Simulation summary

With r2SCAN, we obtain for ringwoodite (Mg2SiO4) a ρ of 3.57 g/cm³, a formation energy ΔE_cp relative to the most competing phases of 55 meV/atom and a cohesive energy of 5.80 eV per atom. Experimentally, it has a density of 3.55 g/cm³ (γ spinel, 298 K, magnesium end-member). With r2SCAN+rVV10, we obtain for MgZnSnSe4 in No. 82 a ρ of 4.73 g/cm³, a formation energy ΔE_cp relative to the most competing phases of 51 meV/atom and a cohesive energy of 3.34 eV per atom. Calculations on NaBaH3 in No. 74 with r2SCAN yield a ρ of 3.41 g/cm³ and a cohesive energy of 2.50 eV per atom. With HSE06, we obtain for Pr2SnO2S3 in Pnma a ρ of 5.40 g/cm³ and a formation energy ΔE_cp relative to the most competing phases of 12 meV/atom. With PBEsol, we obtain for Ba3Ir4Sb4 in I-43m a ρ of 10.09 g/cm³ and an electronic DOS g(E_F) of 1.17 per eV per atom. Calculations on NaLaGe in No. 62 with r2SCAN yield a ρ of 4.77 g/cm³, a formation energy ΔE_cp relative to the most competing phases of 86 meV/atom, a cohesive energy of 3.54 eV per atom and an electronic DOS g(E_F) of 0.03 per eV per atom. With r2SCAN, we obtain for TlLaTeSe in No. 156 a ρ of 6.36 g/cm³, a formation energy ΔE_cp relative to the most competing phases of 50 meV/atom and a cohesive energy of 4.17 eV per atom. Calculations on Pt2AuBi6 in No. 8 with r2SCAN+rVV10 yield a ρ of 12.93 g/cm³, a formation energy ΔE_cp relative to the most competing phases of 53 meV/atom, a cohesive energy of 3.61 eV per atom and an electronic DOS g(E_F) of 0.44 per eV per atom. Calculations on delafossite AgCoO2 in R-3m with r2SCAN yield a ρ of 7.59 g/cm³, a formation energy ΔE_cp relative to the most competing phases of -112 meV/atom and a cohesive energy of 4.32 eV per atom. Calculations on fluoborite (Mg3(BO3)F3) with r2SCAN yield a ρ of 3.02 g/cm³, a formation energy ΔE_cp relative to the most competing phases of -21 meV/atom and a cohesive energy of 5.59 eV per atom. As measured, Mg3(BO3)F3 (P63/m) has a density of 2.98 g/cm³ (fluoborite, natural mineral). With r2SCAN, we obtain for SrAl2Se4 in No. 66 a ρ of 4.00 g/cm³, a formation energy ΔE_cp relative to the most competing phases of -80 meV/atom and a cohesive energy of 4.20 eV per atom. Calculations on Lu2Te3 in No. 148 with r2SCAN+rVV10 yield a ρ of 7.34 g/cm³, a formation energy ΔE_cp relative to the most competing phases of 12 meV/atom and a cohesive energy of 4.88 eV per atom. In experiments on Lu2Te3 (Fddd), the density is 7.8 g/cm³.